Calculated properties

| formula | space group | method | result |
|---|---|---|---|
| Zr5Pd9P7 | Amm2 | r²SCAN | elastic constant (C44) 47.0 GPa; elastic constant (C55) 66.6 GPa; elastic constant (C66) 74.9 GPa |
| ZnGa$_{5}$Al$_{6}$ | C2/m, No. 12 | r²SCAN | elastic constant (C11) 93.3 GPa; elastic constant (C12) 60.0 GPa; elastic constant (C13) 67.7 GPa; elastic constant (C22) 95.4 GPa; elastic constant (C23) 73.3 GPa; elastic constant (C33) 94.6 GPa |
| TaRh6Pt2 | C2/m | r²SCAN | elastic constant (C11) 443 GPa; elastic constant (C12) 219 GPa; elastic constant (C13) 160 GPa; elastic constant (C22) 409 GPa; elastic constant (C23) 210 GPa; elastic constant (C33) 471 GPa |
| SrCu$_{2}$(TeO$_{3}$)$_{2}$Cl$_{2}$ | P2$_{1}$, No. 4 | r²SCAN | elastic constant (C44) 42.5 GPa; elastic constant (C55) 20.8 GPa; elastic constant (C66) 23.5 GPa; elastic constant (C15) 2.0 GPa; elastic constant (C25) -0.7 GPa; elastic constant (C35) -1.3 GPa |
| Ta$_{4}$Mo$_{3}$Ir | Pmmm, No. 47 | r²SCAN | elastic constant (C11) 391 GPa; elastic constant (C12) 185 GPa; elastic constant (C13) 180 GPa; elastic constant (C22) 385 GPa; elastic constant (C23) 202 GPa; elastic constant (C33) 386 GPa |
| Rh2B | Pnnm | r²SCAN | elastic constant (C44) 52.7 GPa; elastic constant (C55) 136 GPa; elastic constant (C66) 59.2 GPa |
| Sr$_{2}$Pt$_{4}$Si$_{3}$ | I-4m2, No. 119 | r²SCAN | elastic constant (C11) 163 GPa; elastic constant (C12) 79.5 GPa; elastic constant (C13) 99.0 GPa; elastic constant (C33) 186 GPa; elastic constant (C44) 50.5 GPa; elastic constant (C66) 23.7 GPa |
| AlB2-type ThSi$_{2}$ | - | r²SCAN | elastic constant (C11) 157 GPa; elastic constant (C12) 102 GPa; elastic constant (C13) 75.4 GPa; elastic constant (C33) 205 GPa; elastic constant (C44) 84.3 GPa |